Calculated properties

We ran rev-vdW-DF2//r2SCAN+rVV10 on ZrCp(NMe2)3 adsorbed on amorphous SiO2 with 4.1 OH per nm² (coverage 0.69 per nm², reacted: ZrC11H24N3 (with H from the surface, on O)) (remark: the same calculation in r2SCAN+rVV10 missed its lab check; one small patch, and a learned potential made the glass; the surface is metastable, as it has a lower form; other products may be lower) and found that its reactive adsorption energy E_ads vs. gas-phase adsorbate (more negative = stronger binding) is -2.03 eV.
When Ga(NMe2)3 adsorbed on hydroxylated wurtzite ZnO(10-10), with 3.0 terminal OH, 3.0 bridging OH and 3.0 H2O per nm² (coverage 0.75 per nm², reacted: GaC6H19N3 (with H from the surface, on O)) is calculated with HSE06-D3//r2SCAN+rVV10 (remark: not checked against measurements; counts from the monomer, though the vapour can be largely dimers; other products may be lower), the reactive adsorption energy E_ads vs. gas-phase adsorbate (more negative = stronger binding) is -2.34 eV.
When NH2 adsorbed on Ru(0001) bearing a monolayer H overlayer in fcc hollows (coverage 0.99 per nm², reacted: NH3 (with H from the surface, on Ru)) is calculated with vdW-DF2 (remark: not checked against measurements; other products may be lower), the reactive adsorption energy E_ads vs. gas-phase adsorbate (more negative = stronger binding) is -2.56 eV.
When H2Se adsorbed on bare Si(100), with buckled dimers (p(2×2)) (coverage 0.85 per nm², reacted: split into SeH (on Si) and H (on Si), 1 Se-H bond opened) is calculated with r2SCAN+rVV10 (remark: this method missed its lab check), the reactive adsorption energy E_ads vs. gas-phase adsorbate (more negative = stronger binding) is -2.49 eV.
When trifluoroacetylacetone (enol) adsorbed on hydroxylated monoclinic HfO2(-111), with 2.3 terminal OH and 2.3 bridging OH per nm² (coverage 0.76 per nm², reacted: split into C5H4O2F3 (on Hf) and H (on O), 1 O-H bond opened) is calculated with HSE06-D3//r2SCAN+rVV10 (remark: not checked against measurements; other products may be lower), the reactive adsorption energy E_ads vs. gas-phase adsorbate (more negative = stronger binding) is -2.10 eV.
We ran r2SCAN+rVV10 on an otherwise bare RuO2(110) slab with adsorbed ethanethiol (coverage 0.85 per nm², reacted: split into C2H5S (on Ru) and H (on O), 1 S-H bond opened) (remark: this method missed its lab check; the slab's magnetism is unchecked; the slab's magnetism is probably much exaggerated; other products may be lower) and found that its reactive adsorption energy E_ads vs. gas-phase adsorbate (more negative = stronger binding) is -2.46 eV.
When SiMe3Cl adsorbed on bare β-Si3N4(0001) (coverage 0.67 per nm², reacted: split into SiC3H8 (on N and Si), H (on N) and Cl (on Si), 1 Si-Cl and 1 C-H bonds opened) is calculated with r2SCAN+rVV10 (remark: not checked against measurements; the surface is metastable, as it has a lower form; other products may be lower), the reactive adsorption energy E_ads vs. gas-phase adsorbate (more negative = stronger binding) is -4.72 eV.
When BCl3 on pristine cubic (bixbyite) In2O3(111) (coverage 0.56 per nm², reacted: split into BCl2 (on O) and Cl (on In), 1 B-Cl bond opened) is calculated with r2SCAN+rVV10 (remark: not checked against measurements; other products may be lower), the reactive adsorption energy E_ads vs. gas-phase adsorbate (more negative = stronger binding) is -3.38 eV.